First-principles data

HSE06 hybrid DFT gives a substitutional Fe impurity at the Hf site (FeHf) in monoclinic hafnium oxide (charge +2, spin 3, about C1 symmetry, nucleus: O with 3 Hf at 2.14 to 2.21 Å, 2.91 Å from the atom with the most spin) (remark: a lower, rearranged state exists) a principal component of A(¹⁷O) with the smallest absolute value of 11.7 MHz, an oxygen-17 hyperfine interaction tensor eigenvalue with the middle absolute value of 12.0 MHz, an oxygen-17 hyperfine interaction tensor eigenvalue farthest from zero of -48.3 MHz and a core spin-polarisation contribution to A_iso(¹⁷O) of 16.9 MHz.

HSE06 hybrid DFT predicts that C on Si's site in α-quartz SiO2 (space group P3221) (charge -1, spin 1/2, about C1 symmetry, nucleus: O with 2 Si at 1.60 to 1.61 Å, 3.78 Å from the atom with the most spin) (remark: this charge is never the stable one) has a principal component of A(¹⁷O) with the smallest absolute value of -7.20 MHz, an oxygen-17 hyperfine interaction tensor eigenvalue with the middle absolute value of -7.25 MHz, an oxygen-17 hyperfine interaction tensor eigenvalue farthest from zero of -9.07 MHz and a core spin-polarisation contribution to A_iso(¹⁷O) of 0.21 MHz.

HSE06 hybrid DFT gives a vacancy of O in α-Al2O3 (space group R-3c) (charge +1, spin 1/2, about C2 symmetry, nucleus: O with 4 Al at 1.84 to 1.98 Å, 1.84 Å from the atom with the most spin, mean of 2 alike) a principal component of A(¹⁷O) with the smallest absolute value of -8.47 MHz, an oxygen-17 hyperfine interaction tensor eigenvalue with the middle absolute value of -8.51 MHz, an oxygen-17 hyperfine interaction tensor eigenvalue farthest from zero of -16.4 MHz and a core spin-polarisation contribution to A_iso(¹⁷O) of 1.80 MHz.